DFT results

1. Ir3Mg on amorphous Al2O3: DFT-r2SCAN (remark: a learned potential made the glass) work function of the parted electrode 3.44 eV, unrelaxed work of separation 1.91 J/m²
2. ζ-Fe2N-structured W2C(111) covered by Ag(001): r2SCAN+rVV10 work of separation 2.35 J/m², work of adhesion (at most twice the metal's surface energy) 2.35 J/m², contact angle 35.8 degrees, spacing 1.82 Å
3. P4/mmm BaNb7O9(001) on Im-3m W(100): r2SCAN+rVV10 work of separation 2.57 J/m², shortest distance across 2.11 Å, contact potential -1.27 eV
4. cubic ScPt3(100)/chalcopyrite CaGeN2(001) interface: r2SCAN+rVV10 shortest distance across 2.12 Å, interface dipole 1.26 eV
5. X1 oxyorthosilicate-structured La2SiO5(−101) covered by Pd(001): r2SCAN+rVV10 (remark: this method failed a lab check: a work of adhesion's change between two substrates) work of separation 1.18 J/m², work of adhesion (at most twice the metal's surface energy) 1.18 J/m², contact angle 116 degrees
6. full-Heusler Co2MnSn(100)/cubic AlAs(100) interface, lattice match 2: r2SCAN+rVV10 (remark: this method failed a lab check: work of separation) work of separation 3.00 J/m²
7. tetragonal Ti5Te4(100) on top of orthorhombic inverse perovskite Sr3SiO(100): r2SCAN+rVV10 with HSE06 band edges (remark: this method failed a lab check: a barrier's change between two metals on one substrate) electron barrier 0.650 eV, hole barrier 0.0333 eV
8. vertical HfNBr/PtSeS heterostructure of monolayers: r2SCAN+rVV10 binding energy 14.0 meV/Å², spacing 3.44 Å, interface dipole -0.125 eV
9. chalcopyrite BeSnAs2(111): r2SCAN+rVV10 (remark: may be polar) surface energy 1.07 J/m²